1. gas-phase ion-pair formation e⁻ + Hf(vinyl)(NMe2)3 → Hf(vinyl)(NMe2)2⁺ + NMe2⁻ + e⁻: ωB97M-V//ωB97X-D3(BJ) (remark: not checked against measurements) minimum energy thermochemically required for the reaction at 0 K 9.13 eV
2. gas-phase ion-pair formation e⁻ + Mn(OH)(acac) → Mn(OH)⁺ + acac⁻ + e⁻, acac: acetylacetonato: B2GP-PLYP-D3(BJ)//ωB97X-D3(BJ) (remark: not checked against measurements) minimum energy thermochemically required for the reaction at 0 K 9.22 eV
3. the gas-phase dissociative electron attachment e⁻ + YCl3(py) → YCl2(py)⁻ + Cl, py: pyridine: ωB97M-V//ωB97X-D3(BJ) (remark: not checked against measurements) minimum energy thermochemically required for the reaction at 0 K 3.24 eV
4. dissociative electron ionisation of an isolated TeH(NiPr2) molecule into Te(NiPr2)⁺, atomic hydrogen and 2 outgoing electrons: B2GP-PLYP-D3(BJ)//ωB97X-D3(BJ) (remark: not checked against measurements; a ground state's spin is unsure) minimum energy thermochemically required for the reaction at 0 K 9.36 eV
5. gas-phase ion-pair formation e⁻ + NbO(OH)(OiPr)2 → Nb(OH)(OiPr)2⁺ + O⁻ + e⁻: ωB97M-V//ωB97X-D3(BJ) (remark: not checked against measurements) minimum energy thermochemically required for the reaction at 0 K 11.85 eV
6. gas-phase ion-pair formation e⁻ + La(NMe2)2(OH) → La(NMe2)2⁺ + OH⁻ + e⁻: B2GP-PLYP-D3(BJ)//ωB97X-D3(BJ) (remark: not checked against measurements) minimum energy thermochemically required for the reaction at 0 K 8.02 eV
7. the gas-phase dissociative ionization e⁻ + CoH(iPr-amd) → CoH⁺ + iPr-amd + 2 e⁻, iPr-amd: N,N'-diisopropylacetamidinato: B2GP-PLYP-D3(BJ)//ωB97X-D3(BJ) (remark: not checked against measurements) minimum energy thermochemically required for the reaction at 0 K 11.74 eV
8. gas-phase ion-pair formation e⁻ + MnCp(CO)2(CNMe) → MnCp(CO)(CNMe)⁻ + CO⁺ + e⁻, CNMe: methyl isocyanide: PBE0-D3(BJ)//ωB97X-D3(BJ) (remark: not checked against measurements; the double hybrid and the other functionals disagree) minimum energy thermochemically required for the reaction at 0 K 14.94 eV
9. the gas-phase dissociative electron attachment e⁻ + TiCl3(Me-amd) → TiCl2(Me-amd) + Cl⁻, Me-amd: N,N'-dimethylacetamidinato: ωB97M-V//ωB97X-D3(BJ) (remark: not checked against measurements) minimum energy thermochemically required for the reaction at 0 K -0.42 eV
10. the gas-phase ion-pair formation e⁻ + Ni(EtCp)H → NiH⁺ + EtCp⁻ + e⁻: CCSD(T)//ωB97X-D3(BJ) (remark: not checked against measurements) minimum energy thermochemically required for the reaction at 0 K 10.01 eV
11. gas-phase dissociative ionization e⁻ + SiCl2(SMe) → SiCl2 + SMe⁺ (rearranged) + 2 e⁻: PBE0-D3(BJ)//ωB97X-D3(BJ) (remark: not checked against measurements) minimum energy thermochemically required for the reaction at 0 K 10.08 eV
12. gas-phase ion-pair formation e⁻ + Cr(CO)5(SMe2) → Cr(CO)4(SMe2)⁻ + CO⁺ + e⁻: ωB97M-V//ωB97X-D3(BJ) (remark: not checked against measurements) minimum energy thermochemically required for the reaction at 0 K 14.52 eV
13. gas-phase dissociative electron attachment e⁻ + S(OiPr)2 → S(OiPr)⁻ + OiPr: PBE0-D3(BJ)//ωB97X-D3(BJ) (remark: not checked against measurements) minimum energy thermochemically required for the reaction at 0 K 1.10 eV
14. the gas-phase dissociative ionization e⁻ + NiH(iPr-amd) → Ni(iPr-amd)⁺ + H + 2 e⁻, iPr-amd: N,N'-diisopropylacetamidinato: B2GP-PLYP-D3(BJ)//ωB97X-D3(BJ) (remark: not checked against measurements) minimum energy thermochemically required for the reaction at 0 K 8.37 eV
15. gas-phase dissociative electron attachment e⁻ + SnCl3(SMe) → SnCl3 + SMe⁻: CCSD(T)//ωB97X-D3(BJ) (remark: not checked against measurements) minimum energy thermochemically required for the reaction at 0 K 1.01 eV
16. gas-phase dissociative electron attachment e⁻ + AsMe2(SiMe3) → AsMe2 + SiMe3⁻: ωB97M-V//ωB97X-D3(BJ) (remark: not checked against measurements) minimum energy thermochemically required for the reaction at 0 K 1.95 eV
17. the gas-phase dissociative electron attachment e⁻ + C6F6 → C6F5⁻ + F, parent molecule: hexafluorobenzene: CCSD(T)//ωB97X-D3(BJ) (remark: not checked against measurements) minimum energy thermochemically required for the reaction at 0 K 1.99 eV
18. the gas-phase dissociative electron attachment e⁻ + Co(CF3)(CO)3 → Co(CF3)(CO)2⁻ + CO: PBE0-D3(BJ)//ωB97X-D3(BJ) (remark: not checked against measurements; the double hybrid and the other functionals disagree; a ground state's spin is unsure) minimum energy thermochemically required for the reaction at 0 K -0.88 eV
19. gas-phase dissociative ionization e⁻ + Ta(NtBu)(NMe2)2 → Ta(NtBu)(NMe2) + NMe2⁺ (rearranged) + 2 e⁻: B2GP-PLYP-D3(BJ)//ωB97X-D3(BJ) (remark: not checked against measurements) minimum energy thermochemically required for the reaction at 0 K 9.69 eV
20. gas-phase dissociative electron attachment e⁻ + LaCl3(PMe3) → LaCl2(PMe3) + Cl⁻: B2GP-PLYP-D3(BJ)//ωB97X-D3(BJ) (remark: not checked against measurements) minimum energy thermochemically required for the reaction at 0 K 2.17 eV
21. reaction ZrF4(CO)(g) + e⁻ → ZrF4⁻(g) + CO(g): CCSD(T)//ωB97X-D3(BJ) (remark: not checked against measurements) minimum energy thermochemically required for the reaction at 0 K -0.27 eV
22. electron-attachment-induced ligand dissociation of gaseous Co(CO)(NO)(thf) into Co(CO)(NO)⁻ and THF, thf: tetrahydrofuran: ωB97M-V//ωB97X-D3(BJ) (remark: not checked against measurements; spin-contaminated) minimum energy thermochemically required for the reaction at 0 K -0.48 eV
23. reaction Ru(CO)3(OH2)(g) + e⁻ → Ru(CO)2(OH2)⁻(g) + CO(g): CCSD(T)//ωB97X-D3(BJ) (remark: not checked against measurements; some of this molecule's thresholds have a large triples correction) minimum energy thermochemically required for the reaction at 0 K 0.63 eV
24. gas-phase dissociative electron attachment e⁻ + ScH(NMe2)2 → Sc(NMe2)2⁻ + H: PBE0-D3(BJ)//ωB97X-D3(BJ) (remark: not checked against measurements) minimum energy thermochemically required for the reaction at 0 K 2.56 eV